DFT results

At the r²SCAN on HSE06 geometries level, the Se_Si defect in diamond cubic silicon (charge +1, spin 1/2, about Td symmetry, nucleus: Si with 4 Si at 2.35 to 2.36 Å, 3.86 Å from the atom with the most spin, mean of 12 alike) (remark: the isotropic part lacks core polarization) shows a Si-29 contact hyperfine constant of -4.23 MHz and a ²⁹Si anisotropic HFCC A_aniso (A∥ = A_iso + 2A_aniso) of -0.54 MHz.